1. Si dangling bond (backed by three C) with added NH2 near the interface of Al2O3 on 4H-SiC(0001), 0.9 Å into the 4H-SiC from interface 1, the Si face, (0001), of 4H-SiC against Al2O3: DFT (r2SCAN) (remark: one site in one model; the passivant also bonds to other atoms; its depth differs with its charge; this method missed its lab check) N-H bond length (charge state 0) 1.024 Å, harmonic N-H stretch wavenumber (charge state 0) 3310 cm-1, anharmonic N-H stretch wavenumber (charge state 0) 3110 cm-1, harmonic N-D stretch wavenumber (charge state 0) 2419 cm-1, anharmonic N-D stretch wavenumber (charge state 0) 2313 cm-1